RPBE//rev-vdW-DF2 run on SiO on Al-terminated Al3Ta(110) (remark: the same calculation in rev-vdW-DF2 missed its lab check on binding energies) finished: harmonic-oscillator adsorption free energy at 10 Pa, 200 °C = -0.44 eV, harmonic-oscillator adsorption free energy at 10 Pa, 300 °C = -0.20 eV, harmonic-oscillator adsorption free energy at 10 Pa, 400 °C = 0.05 eV
r2SCAN with HSE06 band edges run on quartz-type GeO2, Hf dopant on a Ge site (HfGe), under the most favourable growth conditions for the dopant, Δμ_Hf = -6.41 eV and Δμ_Ge = 0 eV relative to the elemental phases (remark: an unsure finite-size correction; not checked against measurements) finished: defect formation energy at the valence band maximum (q = +4) = -0.35 eV
LAK on r2SCAN geometries run on amorphous In-Zn-O with In:Zn = 2:1, O atom (bonded to 3 In and 1 Zn at 2.03 to 2.23 Å), melt-quench model no. 2, without defects (remark: such values missed their lab check; a learned potential made the glass) finished: ¹⁷O QCC (C_Q) = 2.84 MHz
RPBE on rescaled rev-vdW-DF2 geometries run on substitutional Ru on the Rh site 3.3 Å below the Si-terminated (011) surface of MnP-type RhSi, c > a > b cell setting (remark: the same calculation in rev-vdW-DF2 missed its lab check on pure metals) finished: energy to replace one rhodium atom with ruthenium using the elemental solids as reservoirs = 0.58 eV
r2SCAN run on cubic Mo (#229), relaxed [100] tensile loading at a fixed hydrostatic pressure of 8 GPa, with the pressurized crystal as the stress and strain reference finished: volume change at 15% tensile strain = 5.3 %
rev-vdW-DF2 run on Sb_Te in free-standing monolayer 2H-MoTe2 (remark: such values missed their lab check) finished: (1+/0) donor level above the valence band = -0.20 eV, (1+/0) donor level below the conduction band = 1.31 eV, (+1/0) charge transition level relative to the vacuum level = -5.28 eV, (0/1−) acceptor level above the valence band = 0.37 eV, (0/1−) acceptor level below the conduction band = 0.74 eV, (0/-1) charge transition level relative to the vacuum level = -4.71 eV
r2SCAN+rVV10 run on cell of 16 MgO formula units in the NaCl structure with 1 Be substituting for Mg, (111)-oriented film under -1% biaxial strain, space group Cm (remark: not checked against measurements) finished: ECN of Be = 3, maximum displacement of beryllium atoms from their ideal sites = 0.56 Å, maximum displacement of oxygen atoms from their ideal sites = 0.14 Å
r2SCAN+rVV10//rev-vdW-DF2 run on reaction Ru(C2H5)Cp(CO)2(g) + 16/3 O3(g) → Ru(s) + 9 CO2(g) + 5 H2(g) (remark: this method missed its lab check, putting depositions too far uphill) finished: reaction energy (electronic) = -40.99 eV, Gibbs reaction energy at 200 °C, all gases at 1 bar each = -46.04 eV, Gibbs reaction energy at 300 °C, all gases at 1 bar each = -46.97 eV, Gibbs reaction energy at 400 °C, all gases at 1 bar each = -47.89 eV
r2SCAN+rVV10 run on amorphous Si3N4 surface with 4.3 NH2 nm⁻² and 4.3 NH nm⁻², reaction N-H* + HfCl4 → N-HfCl3* + HCl at a full inhibitor layer of butyltrihydroxysilane (bound by Si(nBu)(OH)3 + NH2* → SiC4H11O3* + NH3; 3.4 per nm²), in-plane cell area 1.16 nm² (remark: not checked against measurements; an unconfirmed saddle; its edge-sharing tetrahedra may be unusually reactive; one patch of a glass that a learned potential made; the slab has a lower form) finished: apparent barrier (transition state vs. separated reactants) = 1.24 eV, activation barrier from the adsorbed state = 2.30 eV, shift of the transition-state energy by the inhibitor, inhibited less uninhibited surface, each at its best site = 2.53 eV
CCSD(T)//ωB97X-D3(BJ) run on gas-phase dissociative ionization e⁻ + TiCpBr → TiCp⁺ + Br + 2 e⁻ (remark: not checked against measurements) finished: thermodynamic threshold energy at 0 K = 10.47 eV
PBEsol on r2SCAN geometries run on monoclinic HfO2(010) sandwiched between W(110) electrodes with 5.6 additional O atoms/nm², model's 5 W atoms bonded to nine W and two O in the electrode in a stack (remark: atoms' shifts narrowly missed their lab check; one small model of the interface) finished: mean initial-state W 4f binding energy shift relative to the electrode-interior average = 0.35 eV, minimum initial-state W 4f core-level shift relative to the mean line inside the electrode = 0.28 eV, highest tungsten 4f core-level binding-energy shift (initial state) from the average over the interior of the electrode = 0.46 eV
r2SCAN+rVV10 run on rock salt AlN with Ca on 12.5% of the cation sites and Zr on 12.5% of the cation sites, stress-free, one quasi-random Al36Ca6Zr6N48 cell (remark: the same calculation in HSE06 missed its lab check) finished: theoretical energy band gap (counting any defect levels) = 1.80 eV
PBEsol + Boltzmann transport with a constant mean free path run on B20 GaPt, r²SCAN geometry (remark: not checked against measurements) finished: transverse orbital magnetoresistance ratio averaged over three axes for field times mean free path of 100 T nm = 1.7 %, transverse orbital magnetoresistance ratio averaged over three axes for field times mean free path of 1000 T nm = 76 %, longitudinal orbital MR ratio [ρ(B) − ρ(0)]/ρ(0) at Bℓ = 100 T nm, three-axis mean = 0.37 %, longitudinal orbital MR ratio [ρ(B) − ρ(0)]/ρ(0) at Bℓ = 1000 T nm, three-axis mean = 9.0 %
r2SCAN run on Al2O3 (R-3c), corundum-type structure, in compression along [10-10], other stresses relaxed finished: ε_trans along [-12-10] at ε_axial = −12% = 3.2 %, ε_trans along [-12-10] at ε_axial = −14% = 3.6 %, ε_trans along [-12-10] at ε_axial = −16% = 4.2 %, ε_trans along [-12-10] at ε_axial = −18% = 4.5 %
r2SCAN run on amorphous InGaZnO4 with a low mass density of 5.53 g cm⁻³, O atom (bonded to 2 Ga and 1 Zn; 2.67 Å from the defect) at an O vacancy (charge +2; the missing O was bonded to 2 In and 1 Zn; nearest metals Zn at 2.8 Å, In at 2.9 Å, Zn at 3.2 Å, In at 3.3 Å and Ga at 3.6 Å) (remark: not checked against measurements; a learned potential made the glass; without the cell's charged background, about 0.2 eV higher per unit of positive charge; with the core hole its sign may differ) finished: O 1s binding energy shift in the initial-state approximation, relative to the O mean in the pristine film = 0.33 eV, ΔEB(O 1s, initial state) with respect to the same site in the defect-free cell = 0.24 eV
TASK on r2SCAN+rVV10 geometries run on a shorted capacitor of polar (Pca21) Hf0.5Zr0.5O2 (111) between Ru(0001) electrodes, 6 cation planes thick, ordered alloy, hcp Ru strained to fit the film, abrupt single-domain model, polarization counted from cubic fluorite (remark: the same calculation in HSE06 missed its lab check) finished: electron Schottky barrier height with polarization pointing away from the interface = 2.18 eV, n-type Schottky barrier with polarisation pointing towards the interface = 2.40 eV, φBp at the interface where P points from the electrode into the film = 3.13 eV, φBp at the interface where P points from the film into the electrode = 2.91 eV
PBE0-D3(BJ)//ωB97X-D3(BJ) run on gaseous GaO2, name: gallium dioxide (remark: not checked against measurements) finished: ionization energy without geometry relaxation = 10.49 eV, VEA = 3.66 eV, VDE of the anion = 3.77 eV
r2SCAN-D4/SMD//B3LYP-D4 run on splitting of the Si–N linkage of Si(OSiH3)2(NH2)-NHSiH3 (a molecular model of silicon oxynitride) by the HF2⁻ anion in aqueous media, 1 M etchant, 3 more waters treated explicitly, associative channel (remark: this method missed its lab check; the change with temperature is unreliable; probably overstates the barrier, as another protonated group would leave first; ωB97M-V's Si-N barriers are far below those from measured etch rates) finished: log10(k_Eyring/s⁻¹) per bond at 80 °C with 1 mol/L etchant = 6.3
HSE06 run on monoclinic HfO4Zr (#7), vacancy-C pair (VO–CO), polar orthorhombic phase, Hf and Zr in alternate (001) planes, charge +1, spin 1/2, on the O site with 2 Hf and 2 Zr at a mean 2.19 Å and the O site with 2 Hf and 2 Zr at a mean 2.19 Å, about C1 symmetry, nucleus: O with 2 Hf at 2.03 to 2.21 Å and 1 Zr at 2.11 Å, 2.53 Å from the atom with the most spin (remark: this charge is never the stable one) finished: oxygen-17 hyperfine interaction tensor eigenvalue closest to zero = -26.2 MHz, intermediate-magnitude principal value of the ¹⁷O hyperfine tensor = -26.5 MHz, largest-magnitude principal value of the ¹⁷O hyperfine tensor = -61.7 MHz, core contribution to the ¹⁷O Fermi contact term = 9.41 MHz
r2SCAN+rVV10 run on one Nb atom on free-standing pristine monolayer 1T-SnS2, at the transition state for passing through (remark: the spin state depends on the k-mesh) finished: local magnetic moment on the Nb atom from Hirshfeld partitioning = 0.07 μB, total magnetization = 1 μB
rev-vdW-DF2 run on NH3(a) + I(a) → NH2(a) + HI(a) on Al3Ti(110) (Al-terminated) finished: N–H distance in the transition state, breaking bond = 1.67 Å, forming H-I bond distance at the TS = 1.76 Å, modulus of the imaginary harmonic frequency of the transition structure on a rigid slab = 431 cm^-1, Q_ads^TS (Bader, net) = -0.85 e, zero-point energy contribution to the forward activation barrier = -0.18 eV
rev-vdW-DF2//r2SCAN+rVV10 run on H-terminated Si0.5Ge0.5(001)-(2×1) apart from the reaction site, pseudomorphically strained to Si (−2.0%), reaction SiH2Cl2(g) → SiH2Cl* + Cl* (dissociative adsorption) at the two atoms of one dimer (bare Si and bare Si), in-plane supercell area 2.36 nm² (remark: not checked against measurements; one random arrangement of the alloy) finished: adsorption energy before reaction (negative if bound) = -0.37 eV, energy of reaction, from isolated reactants to product = -2.15 eV
r2SCAN-D4//ωB97X-D3(BJ) run on gas-phase dissociative ionization e⁻ + IrCp(C2H4)(CO) → IrCp(C2H4)⁺ + CO + 2 e⁻ (remark: not checked against measurements) finished: thermodynamic threshold energy at 0 K = 9.73 eV
HSE06 run on interstitial Cl in amorphous In-Ga oxide (In:Ga = 3:1), at a site where it rests at charge -1 as a chloride ion, with Cl bonded to In at 2.43 Å, In at 2.67 Å, In at 2.69 Å, Fermi level at the conduction band minimum, against ½Cl2 (remark: a learned potential made the glass; not checked against measurements; one site in one model; includes a lasting rearrangement of the glass) finished: E_f (q = -1) = 0.27 eV